PBE+D4 run on 3C-gallium monophosphide finished: calculated band gap = 1.63 eV [experimental value: band gap = 2.25 eV (p-type)]
PBEsol run on Sn3GeO8 (space group P2/m) finished: cell parameter a = 4.671 angstrom, b = 3.135 angstrom, cell length c = 9.376 angstrom
optB88-vdW run on Sn2PbCdSeTe3 (space group Pmmm) (remark: doubtful: it includes the strain energy of another functional's geometry) finished: formation energy referenced to the Pmmm phases of Pb3CdSeTe3 and Sn3CdSeTe3 = -2.318 meV/atom
r2SCAN run on TiNbRu2 (space group P4/mmm) finished: density of states N(E) averaged over approximately E_F ± 0.2 eV = 0.730 states/eV per atom, average electron speed at the Fermi level = 3.530 10⁵ m/s
PET-OMat-S (machine-learned potential) run on AuGaAl (space group F-43m) finished: lowest optical phonon frequency at Γ (imaginary shown as negative) = 144.9 cm-1
PET-OMat-S (machine-learned potential) run on ScAlCl6 (space group R-3) finished: formation energy = -1.91 eV atom⁻¹
r2SCAN run on ZrSnSe4 (space group P2/m), sheet, 2 layers finished: density of states N(E) averaged over approximately E_F ± 0.2 eV = 0.164 states/eV per atom
vdW-DF-cx run on 2H-stannic sulfide (space group P-3m1) (remark: doubtful: it includes the strain energy of another functional's geometry) finished: formation energy = -0.55 eV atom⁻¹ [experimental value: formation enthalpy = -40 kcal/mol (berndtite)]
PET-OMat-S (machine-learned potential) run on InAlBN3 (space group Cm), neutral In_Al (site 1 of 2), 36-atom cell, from the pure elements finished: formation energy = 3.77 eV
LDA run on Fe2P2S3Se3 (space group Cm), sheet, 2 layers (remark: doubtful) finished: workfunction = 5.17 eV
HSE06@PBE run on zinc silicon nitride (11-20) (space group R3m), 9.2 Å film finished: calculated direct gap E_g,dir = 2.462 eV
PBE run on zinc-blende tin monocarbide (110) (space group F-43m), 5.4 Å film, hydrogen-capped finished: slab thickness between the outermost non-H nuclei = 3.568 angstrom, minimum interatomic distance excluding H atoms = 2.175 angstrom
PBE run on TiNiSi (space group P4/nmm), V substituting for Ti, 25% V finished: cell parameter a = 3.578 angstrom, cell length c = 6.193 angstrom, doped-site bond distance d_avg, averaged over the 9 nearest neighbours = 2.675 angstrom, atomic volume change ΔΩ/Ω_0 = -1.985 %
PBE run on KNaTaNbO6 (space group F-43m) finished: calculated largest energy gap near the Fermi level = 1.781 eV, calculated occupied-unoccupied gap = 1.781 eV
PBEsol run on osmium (space group P63/mmc), under +1.5% of biaxial strain in the (0001) plane finished: cell parameter a = 2.771 angstrom, cell length c = 4.277 angstrom [experimental value: unstrained Os (hexagonal, P63/mmc): a = 2.734 Å (298 K)]
rev-vdW-DF2 run on LaSn2Pb (space group P4/mmm) finished: formation energy = -0.51 eV atom⁻¹
PBEsol run on CuPt-ordered Ga2AsSb (space group R3m), (11-20) surface, 8.3 Å film finished: mean nearest-neighbour distance = 2.502 angstrom, film thickness t from the outermost nuclear positions = 7.185 angstrom, minimum nearest-neighbour distance = 2.448 angstrom
PBE+D3(BJ) run on CsKO (110) (space group F-43m), 4.7 Å film (remark: doubtful: it includes the strain energy of another functional's geometry) finished: surface energy σ = 0.20 J/m^2
PBE run on WPb2 (0001) (space group P6222), 12.7 Å film finished: density of states N(E) averaged over approximately E_F ± 0.2 eV = 0.832 states/eV per atom
HSE06 run on MnS (space group I-4m2) finished: calculated largest energy gap near the Fermi level = 3.425 eV, calculated occupied-unoccupied gap = 3.425 eV, largest single-site spin moment (m_max) = 4.250 μB [experimental value: MnS (α, Fm-3m): ordered moment = 5 μB (for Mn, low temperature, neutron diffraction)]
PBEsol run on Cd2SeS (space group P-4m2) finished: V/N = 26.5 Å^3/atom
PBEsol run on MgCdTe2 (11-20) (space group R3m), 4.6 Å film finished: mean nearest-neighbour distance = 2.724 angstrom, film thickness t from the outermost nuclear positions = 2.796 angstrom, minimum nearest-neighbour distance = 2.720 angstrom
PBE+D3(BJ) run on Ga8Se7S (space group Cm), sheet, 2 layers (remark: doubtful) finished: electron affinity (EA) = 4.06 eV
PBE+D3(BJ) run on InSbSTe2 (space group R3m), sheet, 2 layers finished: calculated band gap = 0.44 eV
SevenNet-l3i5 (machine-learned potential) run on Ge2SnSi3N8 (space group C2) finished: v_L (polycrystal) = 8.288 km s⁻¹, aggregate shear-wave velocity V_S = 4.448 km s⁻¹, elastic Debye temperature θ_D = 658.5 K
PBEsol run on AlGaB2N4 (space group Amm2) finished: mass density = 4.409 g cm⁻³, mean nearest-neighbour distance = 1.692 angstrom, cell parameter a = 2.805 angstrom, b = 5.604 angstrom, cell length c = 8.353 angstrom, mean bond length at the B site for 4-fold coordination = 1.640 angstrom
PBEsol run on TaNbAsP (space group Imm2) finished: density of states N(E) averaged over approximately E_F ± 0.2 eV = 0.165 states/eV per atom, average electron speed at the Fermi level = 3.242 10⁵ m/s
LDA run on MoAl2 (010) (space group Cmmm), 6.1 Å film (remark: doubtful: it includes the strain energy of another functional's geometry) finished: surface energy σ = 2.18 J/m^2
PBE+D3(BJ) run on sellaite (magnesium difluoride), S_F, under +1.5% of biaxial strain in the (001) plane, 1 in 16 finished: total spin magnetic moment of the cell = 1 μB, largest single-site spin moment (m_max) = 0.969 μB
PBEsol run on manganese aluminium boride MAB phase, Mo_Mn, 1 in 10 finished: energy of substitution = 0.58 eV
PBE run on rock-salt CaO (space group Fm-3m) finished: cell parameter a = 4.839 angstrom, mass density = 3.287 g cm⁻³, mean nearest-neighbour distance = 2.420 angstrom, minimum nearest-neighbour distance = 2.420 angstrom [experimental value: a = 4.8 Å (sodium chloride structure, 298 K), density = 3.3 g/cm³ (298 K)]
PBE+D3(BJ) run on CuAl4, (001) film, about 12 Å thick ({311} on the underlying cubic axes), with In for the outermost Al finished: density of states N(E) averaged over approximately E_F ± 0.2 eV = 0.447 states/eV per atom